Simulation summary

Q: What does r2SCAN give for cesium hexafluoroniobate(V) (CsNbF6) (R-3)?
A: The single-axis rms displacement u_rms (Cs, 298 K) is 0.192 angstrom, the single-axis rms displacement u_rms (Nb, 298 K) is 0.173 angstrom and the single-axis rms displacement u_rms (F, 298 K) is 0.226 angstrom.

Task: estimate the r2SCAN+rVV10 result for Ag3NbTe2Se2 (Cmm2).
Answer: single-axis rms displacement u_rms (Ag, 298 K) 0.169 angstrom, single-axis rms displacement u_rms (Nb, 298 K) 0.109 angstrom, single-axis rms displacement u_rms (Te, 298 K) 0.143 angstrom and single-axis rms displacement u_rms (Se, 298 K) 0.140 angstrom

Q: What does r2SCAN give for KLiSO4 (P31c)?
A: The single-axis rms displacement u_rms (K, 298 K) is 0.140 angstrom, the single-axis rms displacement u_rms (Li, 298 K) is 0.129 angstrom, the single-axis rms displacement u_rms (S, 298 K) is 0.104 angstrom and the single-axis rms displacement u_rms (O, 298 K) is 0.165 angstrom.

Q: What does r2SCAN give for sanbornite (barium disilicate)?
A: The single-axis rms displacement u_rms (Ba, 298 K) is 0.122 angstrom, the single-axis rms displacement u_rms (Si, 298 K) is 0.100 angstrom and the single-axis rms displacement u_rms (O, 298 K) is 0.131 angstrom.

Task: estimate the r2SCAN result for Na2Mg2P3O9N (P213).
Answer: single-axis rms displacement u_rms (Na, 298 K) 0.137 angstrom, single-axis rms displacement u_rms (Mg, 298 K) 0.082 angstrom, single-axis rms displacement u_rms (P, 298 K) 0.070 angstrom, single-axis rms displacement u_rms (O, 298 K) 0.095 angstrom and single-axis rms displacement u_rms (N, 298 K) 0.074 angstrom

Task: estimate the r2SCAN+rVV10 result for Sr3Y2UP6 (C2/m).
Answer: single-axis rms displacement u_rms (Sr, 298 K) 0.086 angstrom, single-axis rms displacement u_rms (Y, 298 K) 0.078 angstrom, single-axis rms displacement u_rms (U, 298 K) 0.066 angstrom and single-axis rms displacement u_rms (P, 298 K) 0.083 angstrom

Q: What does r2SCAN give for Ba2Ta6O15(SeO3)2 (C2/m)?
A: The single-axis rms displacement u_rms (Ba, 298 K) is 0.092 angstrom, the single-axis rms displacement u_rms (Ta, 298 K) is 0.060 angstrom, the single-axis rms displacement u_rms (Se, 298 K) is 0.074 angstrom and the single-axis rms displacement u_rms (O, 298 K) is 0.102 angstrom.

Q: What does r2SCAN+rVV10 give for KLaGeS4 (P21)?
A: The single-axis rms displacement u_rms (K, 298 K) is 0.167 angstrom, the single-axis rms displacement u_rms (La, 298 K) is 0.113 angstrom, the single-axis rms displacement u_rms (Ge, 298 K) is 0.109 angstrom and the single-axis rms displacement u_rms (S, 298 K) is 0.126 angstrom.

Q: What does r2SCAN+U give for Y3MnO6 (Cmc21)?
A: The single-axis rms displacement u_rms (Y, 298 K) is 0.068 angstrom, the single-axis rms displacement u_rms (Mn, 298 K) is 0.073 angstrom and the single-axis rms displacement u_rms (O, 298 K) is 0.081 angstrom.

Task: estimate the r2SCAN result for YAl3O6 (C2/c).
Answer: single-axis rms displacement u_rms (Y, 298 K) 0.062 angstrom, single-axis rms displacement u_rms (Al, 298 K) 0.060 angstrom and single-axis rms displacement u_rms (O, 298 K) 0.071 angstrom

Q: What does r2SCAN+U give for dimolybdenum trioxide (Mo2O3) (R-3c)?
A: The single-axis rms displacement u_rms (Mo, 298 K) is 0.059 angstrom and the single-axis rms displacement u_rms (O, 298 K) is 0.073 angstrom.

Task: estimate the r2SCAN+rVV10 result for Cs2HgO2 (I4/mmm).
Answer: single-axis rms displacement u_rms (Cs, 298 K) 0.150 angstrom, single-axis rms displacement u_rms (Hg, 298 K) 0.146 angstrom and single-axis rms displacement u_rms (O, 298 K) 0.168 angstrom